Simulation summary

amorphous InZnO_x (In/Zn = 5/1), In atom (with a share of the trapped electrons; neighbours O at 2.11, 2.18 and 2.20 Å; nearest metal Zn at 2.90 Å; 1.57 Å from the defect) at an O vacancy (charge 0; the missing O was bonded to 2 In and 2 Zn; nearest metals In at 1.6 Å, Zn at 1.9 Å, In at 2.2 Å, Zn at 2.7 Å and In at 3.8 Å) | LAK on r2SCAN geometries (remark: such values missed their lab check, which had only other elements; a learned potential made the glass; it may ionize in a larger cell) | C_Q(¹¹⁵In): -135 MHz | electric-field-gradient (EFG) asymmetry η: 0.70
amorphous multicomponent oxide with In, Ga and Zn cations in a mole ratio of 5:1:6, Zn atom (neighbours O at 1.98, 1.99 and 2.04 Å; H at 1.72 Å; nearest metal Zn at 2.95 Å; 1.72 Å from the defect) at an O vacancy holding one H (charge 0; as H on metal; the missing O was bonded to 1 In, 1 Ga and 2 Zn; nearest metals Ga at 1.6 Å, In at 2.0 Å, Zn at 2.6 Å, Zn at 2.7 Å and Zn at 2.7 Å) | LAK on r2SCAN geometries (remark: not checked against measurements; a learned potential made the glass; it may ionize in a larger cell; the isotropic part lacks core polarization; this form is never the stable one in HSE06) | a_iso(⁶⁷Zn): 31.4 MHz | ⁶⁷Zn hyperfine coupling Axx (smallest-magnitude principal value): 28.9 MHz | principal ⁶⁷Zn hyperfine coupling constant of intermediate magnitude: 29.2 MHz | ⁶⁷Zn hyperfine coupling Azz (largest-magnitude principal value): 36.1 MHz
gas-phase insertion Pt(CH3)3Cp + SiCl2 → Pt(SiCl2CH3)(CH3)2Cp | ωB97X-D3(BJ) | d(Pt-C) for the reacting bond of reactant 1: 2.05 Å | Pt–C Mayer bond order in the first reactant (reacting bond): 0.94 | q_Hirshfeld(Pt) in the first reactant: 0.49 e
amorphous multicomponent oxide with In, Ga and Zn cations in a mole ratio of 1:1:2, O atom (bonded to 1 In, 1 Ga and 2 Zn; 2.44 Å from the defect) at interstitial H (charge -1; as H on metal; nearest metals Ga at 1.7 Å, Zn at 2.2 Å, In at 2.2 Å, Zn at 2.8 Å and In at 3.1 Å) | LAK on r2SCAN geometries (remark: such values missed their lab check; a learned potential made the glass; usually not the lowest form at this charge) | C_Q(¹⁷O): -1.77 MHz
(101)-oriented alpha-cristobalite SiO2 with 4.9 Q3 Si-OH surface sites per nm², band of the C-C stretch of CH bonded to two C and Ru (the lower in wavenumber of 2 such; one mode per cell) at the reacting site after the step O-H* + RuCp2 → O-Ru(C5H5)* + CpH, 1.6 nm² cell | rev-vdW-DF2 (remark: not checked against measurements; the product may have lower forms) | absolute IR intensity A per cell (E-field perpendicular to the surface): 5.0 km/mol
amorphous multicomponent oxide with In, Ga and Zn cations in a mole ratio of 2:1:3, O atom (bonded to 1 In and 3 Zn; 2.91 Å from the defect) at interstitial H (charge -1; as H on metal; nearest metals Zn at 1.7 Å, Zn at 1.7 Å, Zn at 2.6 Å, Zn at 2.7 Å and Zn at 3.0 Å) | DFT (r2SCAN) (remark: such values missed their lab check; a learned potential made the glass; usually not the lowest form at this charge; includes a lasting rearrangement of the glass) | C_Q(¹⁷O): -3.58 MHz | electric-field-gradient (EFG) asymmetry η: 0.86
Cu (space group Fm-3m), randomly placed Co atoms on Cu sites, 12.0 per 100 lattice sites, begun with parallel moments, atoms at rest, averaged over directions | LDA + Kubo-Greenwood on PBEsol geometries (remark: functionals differ widely on it; from only two cells) | spin-resolved residual resistivity for spin aligned with the starting magnetization: 14 μΩ cm | spin-resolved residual resistivity for spin opposite to the starting magnetization: 220 μΩ cm
Ni(tmeda)Cl2(ads) + Si(ads) → Ni(tmeda)Cl(ads) + SiCl(ads) on Ni(111), tmeda: tetramethylethylenediamine | harmonic transition-state theory on optB88-vdW//rev-vdW-DF2 (remark: the same calculation in rev-vdW-DF2 missed its lab check on barriers; the path may rise further; only an estimate, as no saddle converged) | log10 of the site-normalized forward rate constant in s⁻¹ at unit coverages, 200 °C: 13.0 | log10 of the site-normalized forward rate constant in s⁻¹ at unit coverages, 300 °C: 13.1 | log10 of the site-normalized forward rate constant in s⁻¹ at unit coverages, 400 °C: 13.1 | base-10 logarithm of the per-site reverse rate constant in s⁻¹ at 300 °C and unit coverages: 3.3
CH2CCH* on Al/Cu-terminated θ-CuAl2(101) | rev-vdW-DF2 (remark: this method missed its lab check) | formation energy (reference species: CH4(g), H2(g)): 3.56 eV
chlorine interstitial (Cl_i) in amorphous In-Ga oxide with In:Ga = 1:2, mean over sites, Fermi level at the conduction band minimum, against ½Cl2 | HSE06 (relaxed in HSE06) (remark: a learned potential made the glass; not checked against measurements) | formation energy at charge -1: -0.60 eV
alpha-Al2O3 (space group R-3c), F on O's site next to Zr on Al's site, charge -1, spin 1/2, about C1 symmetry, nucleus: Al with 5 O at 1.89 to 2.05 Å, 3.06 Å from the atom with the most spin | r2SCAN on HSE06 geometries | quadrupole coupling constant CQ(²⁷Al): -10.3 MHz | local spin population from Voronoi analysis: 0.011 electrons
rutile GeO2 (space group P4_2/mnm, #136), substitutional chromium on the germanium site, in its lowest form at each charge | DD-r2SCAN (remark: the supercell may bias an open shell's anisotropy; not checked against measurements) | sensitivity of the defect formation energy to biaxial tensile strain in the (001) plane, charge state +1, electron chemical potential at the VBM: 6 meV/% | formation energy change per unit tensile strain under [100] uniaxial stress, q = +1, EF at the valence band maximum: 1 meV/%
pristine Al(111), ordered monolayer of the thiol C11H24OS (R-SH → RS* + ½ H2, R = 11-hydroxyundecyl), 3.63 molecules per nm², 1 per cell | rev-vdW-DF2 | count of tail torsion angles in the gauche state: 0 per cell | number of adsorbate–surface bonds averaged over the molecules: 2 per molecule | average S(molecule)–Al(surface) bond distance: 2.45 Å
the reaction MoO2(acac)2* → MoO2(CH3C(O)CC(CH3)O)(acac)* + H* on Mo(110) precovered with 9.1 O per nm², 1.75 nm² cell, acac: acetylacetonate | rev-vdW-DF2 (remark: the barrier may be too high, as the path starts above the reactants' lowest state) | C-H bond length in the transition state (breaking bond): 1.66 Å | modulus of the imaginary harmonic frequency of the transition structure on a rigid slab: 1057 cm^-1 | q_Bader(ads) at the TS: -2.24 e | zero-point vibrational energy correction to the forward reaction barrier: -0.17 eV
PtI2 adsorbate on Pt(111) | RPBE//rev-vdW-DF2 (remark: the same calculation in rev-vdW-DF2 missed its lab check) | adsorption energy E_ads (negative = bound): -2.71 eV | ΔEf (vs. Pt(s), HI(g), H2(g)): -1.59 eV
NH3* + O* -> NH2* + OH* step on the Al-terminated NiAl(100) slab | harmonic transition-state theory on rev-vdW-DF2 (remark: this method missed its lab check on barriers) | base-10 logarithm of the per-site reverse rate constant in s⁻¹ at 300 °C and unit coverages: 8.8
RuCl(CO)3* fragmentation step giving RuCl(CO)2* + CO* on a RuAl(110) slab with an Al/Ru mixed termination | r2SCAN+rVV10//rev-vdW-DF2 (remark: this method puts whole depositions too far uphill; the slab's lower magnetic state isn't used) | reaction energy E_rxn, non-interacting separate adsorbates: 0.04 eV
glassy In2O3, O atom (bonded to 3 In; 2.55 Å from the defect) at interstitial H (charge -1; as H on metal; nearest metals In at 1.9 Å, In at 2.0 Å, In at 2.9 Å, In at 3.3 Å and In at 3.4 Å) | DFT (r2SCAN) (remark: not checked against measurements; a learned potential made the glass; the structure isn't a minimum in HSE06; usually not the lowest form at this charge; without the cell's charged background, about 0.2 eV higher per unit of positive charge; with the core hole its sign may differ) | O 1s binding energy shift in the initial-state approximation, relative to the O mean in the pristine film: -0.22 eV | initial-state contribution to the O 1s binding energy shift, referenced to the same atom with no defect present: -0.20 eV
MoSi2 (space group I4/mmm), Mn migration by the interstitial mechanism | PBEsol on r2SCAN geometries | transition-state manganese magnetic moment: 1.30 μB
hydroxylated rutile SnO2(110) slab, 4.7 terminal OH and 4.7 μ-OH per nm², C atom (in C2H6GaO; bonded to 3 H and C) of the adsorbed product of the step O-GaEt2* + H2O → O-GaEt(OH)* + C2H6 (earlier: GaEt3 binds at O-H and loses Et as C2H6), coverage 0.78 per nm² | r2SCAN ΔSCF on r2SCAN+rVV10 geometries (remark: not checked against measurements; the product may have lower forms) | C 1s core-level shift with respect to C bound to 3 H and one C in gas-phase triethylgallium: -0.52 eV | initial-state part of the C 1s shift (relative to C bonded to 3 H and C in gaseous GaEt3): 0.39 eV | final-state (screening) part of the C 1s shift relative to C bonded to 3 H and C in gaseous GaEt3: -0.91 eV
HfZrO4 (space group Pc), Co on Hf's site, polar orthorhombic phase, Hf and Zr in alternate (001) planes, charge -3, spin 1, about C1 symmetry, nucleus: Hf with 8 O at 2.03 to 2.88 Å, 4.7 Å from the atom with the most spin | PBEsol on HSE06 geometries | local spin population from Voronoi analysis: 0.000 electrons
InAlP2:S (space group P-4m2) with S substituting 3.12% of P, [S_P] = 6.8×10²⁰ cm⁻³, ordered alloy, periodic array of neutral dopants, at the undoped r2SCAN lattice, no spin-orbit coupling | HSE06 on r2SCAN geometries (remark: this method missed its lab check) | cc component of the optical mass tensor for undoped host bands rigidly filled to the same electron density: 0.353 m₀ | conductivity effective mass perpendicular to c (pristine host, rigid-band model, same electron density): 0.482 m₀
amorphous InZnO_x (In/Zn = 2/1), O atom (bonded to 3 In; 2.56 Å from the defect) at an O vacancy holding two H (charge +2; as one H on metal and a hydroxyl; the missing O was bonded to 4 In; nearest metals In at 1.9 Å, In at 2.0 Å, In at 2.4 Å, In at 2.6 Å and In at 3.3 Å) | HSE06 on r2SCAN geometries (remark: such values missed their lab check; a learned potential made the glass; includes a lasting rearrangement of the glass) | C_Q(¹⁷O): 4.91 MHz
wurtzite GaN (space group P63mc), Ca on Ga's site next to Sc on Ga's site, charge +1, spin 1, about Cs symmetry, nucleus: N with 3 Ga at 1.96 to 1.99 Å and 1 Ca at 2.25 Å, with the most spin, mean of 2 alike | r2SCAN on HSE06 geometries | ¹⁴N nuclear quadrupole coupling constant: 2.29 MHz | local spin population from Voronoi analysis: 0.584 electrons